| Crystal | Space group | Functional | Remark | Energy of mixing from Ba3SiO5 and Sr3SiO5 in the I4/mcm structure [meV/atom] |
|---|---|---|---|---|
| BaSr5Si2O10 | Fmm2 | LDA | doubtful: it includes the strain energy of another functional's geometry | 25.89 |